Computed values

Task: estimate the PET-OMAD-S (machine-learned potential) result for AsP2Sb3Sr3Zn6 (space group P31m).
Answer: bulk modulus 54 GPa

Q: What does HSE06 give for ordered Hf0.5Ti0.5O2 (space group Pc)?
A: The calculated maximum gap around the Fermi energy is 4.825 eV and the calculated highest occupied to lowest unoccupied eigenvalue gap is 4.825 eV.
In experiments on Hf0.5Ti0.5O2 (orthorhombic, Pbcn), the optical gap is 3.42 eV (nanostructure, nanocrystalline sputtered film, allowed indirect transition, optical transmission).

Q: What does PBE give for chalcopyrite GeMgP2?
A: The volume is 22.5 Å³/atom.

Q: What does r²SCAN give for the (11-20) facet of AsCuNa (space group P63/mmc) (8.1 Å film)?
A: The mean density of states in a window of roughly ±0.2 eV centred on EF is 0.968 states/eV per atom.

Q: What does AM05 give for a Sn-on-Ga substitution (SnGa) in Ga2LiPt (space group Fm-3m) (1 in 16) (remark: doubtful: it includes the strain energy of another functional's geometry)?
A: The ΔE_sub is 0.59 eV.

Task: estimate the PET-OMat-S (machine-learned potential) result for the (100) facet of SiTiY (space group P4/nmm) (4.0 Å film).
Answer: γ_surf 1.39 J m⁻²

Q: What does SCAN give for a (110)-oriented film of GaSb (about 11 Å thick)?
A: The electron affinity (EA) is 4.17 eV.

Q: What does PBEsol give for the (100) surface of Nb3B2 (space group P4/mbm) (9.3 Å film)?
A: The workfunction is 3.95 eV.
Measurements on Nb3B2 (P4/mbm) find a work function of 3.37 eV (298 K).

Task: estimate the PBEsol result for Ca2LaSr (space group P4/mmm).
Answer: bulk modulus 20 GPa

Q: What does LDA+U give for a vanadium-on-Si substitution (site 2 of 2) in HfO8Si2Zr (space group Cm) (12.5% V)?
A: The total spin moment per cell is 1.002 μ_B and the largest local spin magnetic moment μ_spin is 0.975 μ_B.

Q: What does PET-MAD-S 1.6 (machine-learned potential) give for As2Ga4NP (space group Pm)?
A: The heat of formation is -0.29 eV atom⁻¹.

Q: What does r²SCAN give for a neutral vacancy on the Ga sublattice (VGa) (site 1 of 2) in ordered Ga0.8Al0.2Sb (space group Cm) (30-atom cell)?
A: The average outward displacement of the defect's nearest neighbors is -0.312 Å and the largest displacement magnitude among host-lattice atoms is 0.355 Å.